Simulation summary

We ran r2SCAN+U on Li₃NiScVMo₂O₈ in C222 and found that its volume is 9.8 Å³/atom.